r²SCAN run on a-SiO1.22N0.52/ML molybdenum disulfide interface (remark: a learned potential made the glass; this method failed its lab check) finished: insulator density = 2.412 g/cm³, insulator's optical permittivity = 2.592
r²SCAN run on a-Ta0.8Dy0.2O1.97N0.22/4H-SiC interface (remark: a learned potential made the glass) finished: insulator density = 7.496 g/cm³, insulator's optical permittivity = 4.238
r²SCAN run on a-Zr0.6Zn0.4O1.6/4H-SiC interface (remark: a learned potential made the glass) finished: insulator density = 5.439 g/cm³, insulator's optical permittivity = 4.397
r²SCAN run on a-Ta0.5Y0.5O1.22N0.52/gallium nitride interface (remark: a learned potential made the glass) finished: insulator density = 6.876 g/cm³, insulator's optical permittivity = 4.830